monoclinic VMn2Sr3O9 in P2/c, No. 13 was studied in r2SCAN+U, where its calculated minimum direct band gap equals 0.53 eV.
MgMnHfS4 in Imma was studied in r2SCAN, where its effective mass of holes in the a direction equals 0.68 m0, its b-axis hole mass mh,b equals 1.2 m0 and its c-axis hole mass mh,c equals 3.5 m0.
Within r2SCAN+rVV10, rhombohedral InBiNa2Cl6 in R3, No. 146 is found to have a me* (∥ ab) of 2.5 m0 and a me* along c of 2.9 m0.
trigonal GaInSeS in P-3m1, No. 164 was studied in r2SCAN+rVV10, where its electron DOS effective mass equals 0.16 m0, its effective density of states at the conduction band edge at 300 K equals 1.6e+18 cm^-3, its spacing of the two lowest CBs equals 0.68 eV, its hole effective mass equals 0.41 m0, its hole density-of-states effective mass equals 0.84 m0 and its effective valence band density of states (300 K) equals 1.9e+19 cm^-3.